First-principles data

With DFT-r2SCAN, we obtain for Ti10CuSb5 in I422 a Drude plasma energy ħΩ_p of 2.10 eV, a root-mean-square Fermi velocity of 2.17 ×10⁵ m/s, a product of electrical resistivity ρ and carrier mean free path λ of 26.6 ×10⁻¹⁶ Ω m², an ω_p,min of 1.42 eV, a largest principal value of ω_p of 3.03 eV and a ρ × λ (best axis) of 14.0 ×10⁻¹⁶ Ω m².
Calculations on monoclinic VBeKTe3 in P2_1/m with r2SCAN+rVV10 yield a tellurium 5p occupation number per atom of 4.5 and a VBM-referenced center of mass of the occupied Te 5p partial DOS of -2.66 eV.
With DFT-r2SCAN, we obtain for Sc2MnSi2 in P4/mbm a 400–700 nm absorption cross section per volume of a sphere in water in the small-particle limit of 16 μm²/μm³ and a 700–1350 nm absorption cross section per volume of a sphere in water in the small-particle limit of 7.4 μm²/μm³.
With DFT-r2SCAN, we obtain for rhombohedral YDy3Li4S8 in R-3m an energy spacing of the two uppermost valence bands of 0.06 eV.
Calculations on Ca2TiPd3As4 in P-4m2 with DFT-r2SCAN yield an average on-site plus induced spin moment μ_s per Ti of 0.21 μB.
With DFT-r2SCAN, we obtain for rhombohedral Al3MoZr2 in R-3m a wavelength of the dip in R(λ) of 500 nm and a reflectance at the local minimum of the reflection spectrum of 48 %.
Calculations on orthorhombic AlAu3Sr4 in Pmm2 with DFT-r2SCAN yield a mean atomic volume of 30.4 Å³ per atom.
With DFT-r2SCAN, we obtain for Fe5Si in P-3m1 a CIELAB lightness L* of 78, a CIELAB a* of 5, a CIELAB b* (+ yellow, − blue) of 5 and a C* value in CIELAB color space of 7.
Calculations on Ti5Sn3Se in P63/mcm with DFT-r2SCAN yield a selenium 4p occupation number per atom of 4.4 and a mean energy of the filled selenium 4p states measured from the Fermi level of -5.56 eV.
Calculations on Ca2PtZn2 in C2/c with DFT-r2SCAN yield a mean atomic volume of 21.6 Å³ per atom.
With DFT-r2SCAN, we obtain for tetragonal In2YLa in P4/mmm an ε_2 at 0.5 eV excluding the intraband (Drude) term of 15, an ε_2 at 0.75 eV excluding the intraband (Drude) term of 28, an ε_2 at 1 eV excluding the intraband (Drude) term of 46, an ε_2 at 1.25 eV excluding the intraband (Drude) term of 43, an ε_2 at 1.5 eV excluding the intraband (Drude) term of 33 and an ε_2 at 2 eV excluding the intraband (Drude) term of 23.
Calculations on Ca2AuSn in P4/mmm with DFT-r2SCAN yield a Re(ε) at 633 nm of -6.4 and an ε_2 at 633 nm of 14.